* Mg3Cd3Te5S (space group P31m): LDA (remark: doubtful: it includes the strain energy of another functional's geometry) energy relative to the composition-weighted average of MgCdS2 and MgCdTe2 in their P3m1 forms -2.063 meV/atom
* Mg3Cd3TeS5 (space group P31m): LDA (remark: doubtful: it includes the strain energy of another functional's geometry) energy relative to the composition-weighted average of MgCdS2 and MgCdTe2 in their P3m1 forms 3.960 meV/atom
* MgCdTeS (space group Cm): PET-MAD-S 1.6+D3(BJ) (machine-learned potential) energy relative to the composition-weighted average of MgCdS2 and MgCdTe2 in their P3m1 forms 31.92 meV/atom